{"formula": "C4Hf3Ta", "sg": "C2/m", "xc": "r2SCAN meta-GGA", "B_0 [GPa]": 270}
{"formula": "Ca2Cu2Si", "sg": "I4/mmm", "xc": "r2SCAN meta-GGA", "B_0 [GPa]": 58}